{"formula": "O-Ru(C6H6)(chd·H)*-modified a-HfO2 (6.7 OH per square nanometre), the chemisorbed product of O-H* + Ru(C6H6)(chd) → O-Ru(C6H6)(chd·H)*", "case": "H2 adsorbed, A = 1.19 nm² per cell", "xc": "r2SCAN+rVV10", "remark": "not checked against measurements; one patch of a glass that a learned potential made", "molecular adsorption energy (negative if bound) [eV]": -0.13}